DFT results

RaAuF6 (P-1)
functional: r2SCAN
net magnetization: 0.00 μB/atom

ScTiCoIr (F-43m)
functional: r2SCAN
net magnetization: 0.25 μB/atom

KCaZnF6 (Imma)
functional: r2SCAN
net magnetization: 0.00 μB/atom

Nb4MnSi3 (I4/mcm)
functional: r2SCAN
net magnetization: 0.00 μB/atom

CuTeF6 (P-1)
functional: r²SCAN+U
net magnetization: 0.00 μB/atom

CoNi4Pt7 (P-1)
functional: r2SCAN
net magnetization: 0.68 μB/atom

K2PuW3O12 (R-3m)
functional: r2SCAN
net magnetization: 0.00 μB/atom

Rb2PuS3 (C2/m)
functional: r²SCAN+rVV10
net magnetization: 0.67 μB/atom

Eu2PBr (R-3m)
functional: r²SCAN+rVV10
net magnetization: 3.50 μB/atom

V15Cr (Cmmm)
functional: r2SCAN
net magnetization: 0.00 μB/atom

Rb4NaNi3F12 (Im-3m)
functional: r²SCAN+U
net magnetization: 0.00 μB/atom

EuPd2Pt3 (P6/mmm)
functional: r2SCAN
net magnetization: 0.00 μB/atom

V4Mn2Fe3 (P-3m1)
functional: r2SCAN
net magnetization: 0.55 μB/atom

C28H12F2I2N4S12 (P-1)
functional: r²SCAN+rVV10
net magnetization: 0.01 μB/atom

In2VTe4 (P-3m1)
functional: r²SCAN+rVV10
net magnetization: 0.00 μB/atom

LiMnCl3 (R-3)
functional: r²SCAN+U
net magnetization: 0.00 μB/atom